First-principles data

| Compound | System | Functional | Remark | Gain of s electrons in the atom's sphere (relative to the same atom without the defect) |
|---|---|---|---|---|
| amorphous phase of In-Ga-Zn-O with 3:1:1 cation stoichiometry | In atom (with a share of the trapped electrons; neighbours O at 2.09, 2.12 and 2.22 Å; nearest metal Ga at 2.74 Å; 1.74 Å from the defect) at an O vacancy with one H 3.6 Å away (charge -1; as H on metal; the missing O was bonded to 3 In; the metals nearest to the vacant site are Ga at 1.7 Å, In at 1.7 Å, In at 2.3 Å, In at 3.1 Å and In at 3.1 Å) | r²SCAN | a learned potential made the glass; it may ionize in a larger cell; metals trap two of the electrons, and in HSE06 such forms are almost never as stable as charge +1 | 0.15 |
| amorphous-phase Ga2O3 | Ga atom (with a share of the trapped electrons; neighbours O at 1.93, 1.94 and 2.18 Å; nearest metal Ga at 2.45 Å; 2.33 Å from the defect) at an O vacancy (charge 0; the missing O was bonded to 3 Ga; nearest metals Ga at 2.1 Å, Ga at 2.1 Å, Ga at 2.3 Å, Ga at 3.0 Å and Ga at 3.2 Å) | r²SCAN | a learned potential made the glass | 0.17 |
| amorphous phase of In-Ga-Zn-O with 2:1:2 cation stoichiometry | Ga atom (with a share of the trapped electrons; neighbours O at 1.85, 1.85 and 1.91 Å; nearest metal Zn at 2.72 Å; 1.6 Å from the defect) at an O vacancy (charge 0; the missing O was bonded to 1 In, 1 Ga and 1 Zn; nearest metals Ga at 1.6 Å, In at 1.6 Å, Zn at 2.0 Å, In at 3.3 Å and Zn at 3.4 Å) | r²SCAN | a learned potential made the glass | 0.06 |
| amorphous Ga-Zn-O with Ga:Zn = 5:1 | Ga atom (with a share of the trapped electrons; neighbours O at 1.86, 1.89 and 1.96 Å; nearest metal Ga at 2.49 Å; 1.52 Å from the defect) at an O vacancy (charge 0; the missing O was bonded to 3 Ga; nearest metals Ga at 1.5 Å, Ga at 1.7 Å, Ga at 2.4 Å, Ga at 3.1 Å and Ga at 3.4 Å) | r²SCAN | a learned potential made the glass | 0.07 |
| amorphous phase of In-Ga-Zn-O with 1:4:1 cation stoichiometry | Ga atom (with a share of the trapped electrons; neighbours O at 1.85, 1.87 and 1.92 Å; nearest metal In at 2.67 Å; 1.46 Å from the defect) at an O vacancy holding one H (charge -1; as H on metal; the missing O was bonded to 1 In, 1 Ga and 1 Zn; nearest metals Ga at 1.5 Å, In at 1.8 Å, Zn at 2.3 Å, In at 3.4 Å and Ga at 3.6 Å) | r²SCAN | a learned potential made the glass; metals trap two of the electrons, and in HSE06 such forms are almost never as stable as charge +1 | 0.06 |
| amorphous In-Zn-O with In:Zn = 1:5 | Zn atom (with a share of the trapped electrons; neighbours O at 1.96, 1.96 and 2.13 Å; nearest metal In at 2.61 Å; 4.0 Å from the defect) at interstitial H (charge -1; as a hydroxyl; nearest metals Zn at 2.3 Å, Zn at 2.3 Å, Zn at 2.5 Å, Zn at 2.5 Å and In at 2.6 Å) | r²SCAN | a learned potential made the glass; it may ionize in a larger cell; metals trap two of the electrons, and in HSE06 such forms are almost never as stable as charge +1 | 0.07 |
| amorphous In-Zn oxide (In:Zn = 5:1) | In atom (with a share of the trapped electrons; neighbours O at 2.13, 2.15, 2.34 and 2.54 Å; nearest metal In at 2.93 Å; 1.7 Å from the defect) at an O vacancy holding one H (charge -1; as H on metal; the missing O was bonded to 3 In; nearest metals In at 1.7 Å, In at 1.9 Å, In at 2.3 Å, Zn at 3.0 Å and In at 3.8 Å) | r²SCAN | a learned potential made the glass; it may ionize in a larger cell; metals trap two of the electrons, and in HSE06 such forms are almost never as stable as charge +1 | 0.12 |
| amorphous In-Zn-O with In:Zn = 1:2 | In atom (with a share of the trapped electrons; neighbours O at 2.16, 2.18, 2.27 and 2.38 Å; nearest metal Zn at 2.67 Å; 1.72 Å from the defect) at an O vacancy with one H 2.6 Å away (charge -1; as H on metal; the missing O was bonded to 2 In and 1 Zn; the metals nearest to the vacant site are Zn at 1.7 Å, In at 1.7 Å, In at 1.9 Å, In at 3.2 Å and Zn at 3.7 Å) | r²SCAN | a learned potential made the glass; metals trap two of the electrons, and in HSE06 such forms are almost never as stable as charge +1 | 0.10 |